Simulation summary

With rSCAN, we obtain for ordered Ge1.5Sn1.5N4 [#166] ((11-20)-plane biaxial strain: +2%) an electron band mass of 0.13 m_0.

With DFT (PBE), we obtain for Cl6PbZn [#148] an electron band mass of 0.57 m_0.

With r2SCAN meta-GGA, we obtain for C2N2S2Sr [#15] ((001)-plane biaxial strain: -2%) (remark: doubtful) an electron band mass of 1.53 m_0.

With r2SCAN+rVV10, we obtain for ordered Sn0.5Ge0.5O [#99] an electron band mass of 0.26 m_0.

With PBE+U, we obtain for CdMnSeTe [#160] (+1% strain applied along the [0001] axis) (remark: not the ground state) an electron band mass of 0.08 m_0.

Experimentally, unstrained ZnSe (F-43m) has an electron mass of 0.134 m_e. Calculations on sphalerite zinc selenide (-2.4% strain applied along the [110] axis) with DFT (PBEsol) yield an electron band mass of 0.09 m_0.

Calculations on a sheet of SnS2 with PBE+D3 yield an electron band mass of 0.36 m_0.

With r2SCAN+rVV10, we obtain for B2InN3 [#63] an electron band mass of 0.49 m_0.

With DFT (PBEsol), we obtain for ordered Na0.5Li0.5YS2 [#8] an electron band mass of 0.47 m_0.

Calculations on CsRb3Se6 [Cm] (-4.5% biaxial strain in the (001) plane) with revPBE yield an electron band mass of 0.45 m_0.

With DFT-LDA, we obtain for Al2As3Ga [#156] an electron band mass of 0.08 m_0.

Calculations on N2SrZn2 [#164] with DFT (PBE) yield an electron band mass of 0.07 m_0.

With DFT (PBE), we obtain for ordered Ga0.5Al0.5Sb [#156] (remark: doubtful: the gap is so narrow that the bands may be inverted) an electron band mass of 0.02 m_0.

Calculations on ordered Sn0.5Si0.5S2 [#3] with TPSS (remark: doubtful) yield an electron band mass of 1.70 m_0.

With r2SCAN meta-GGA, we obtain for GeMg2O6W [#146] an electron band mass of 4.29 m_0.

With PBE+U, we obtain for BNbO4 [Cmmm] an electron band mass of 0.77 m_0.

Calculations on Ba2SrHf3O9 [P4/mmm] with PBEsol+U yield an electron band mass of 0.46 m_0.

Calculations on HfO6Si2 [#21] (applied [100]–[001] shear of +2.4%) with DFT (PBEsol) yield an electron band mass of 0.57 m_0.

With DFT (PBEsol), we obtain for Pb2SnHfO6 [R3m] (-4.5% uniaxial strain along [11-20], other dimensions held) an electron band mass of 0.33 m_0.

Calculations on Ag2GeIn2S6 [#9] (applied [010]–[001] shear of +1.12%) with DFT (PBEsol) yield an electron band mass of 0.18 m_0.

With PBE+D3, we obtain for BiSb3Se3Te3 [#160] (-0.8% strain applied along the [100] axis) (remark: doubtful: the gap is so narrow that the bands may be inverted) an electron band mass of 0.10 m_0.

Calculations on Al5As3GaP3 [#156] with DFT (PBEsol) yield an electron band mass of 0.33 m_0.

With MS2, we obtain for H6LaO6Y [#174] ((0001)-plane biaxial strain: +2.4%) an electron band mass of 0.58 m_0.

Calculations on a sheet of Bi2SeTe2 with DFT (PBEsol) yield an electron band mass of 0.09 m_0.